Computed values

orthorhombic strontium tungsten oxide SrWO4 [Cmc21, #36] was studied in r²SCAN, where its mean Bader charge (Sr) equals 1.68 e, its mean Bader charge (W) equals 3.14 e and its mean Bader charge (O) equals -1.20 e. orthorhombic Sr-Zn-Ga compound Sr4ZnGa3 [Pmm2, #25] was studied in r²SCAN, where its calculated band gap equals 0.00 eV. Within r²SCAN, tetragonal yttrium platinum silicide YPt2Si2 [P4/nmm, #129] is found to have a field gradient Vzz (Y) of 2.59 ×10²¹ V/m² and a field gradient's asymmetry (Y) of 0.00. Sc4NiPt2 [R-3m] was studied in r²SCAN, where its interband ε2 (3 eV) equals 9.3 and its interband ε2 (5 eV) equals 9.1.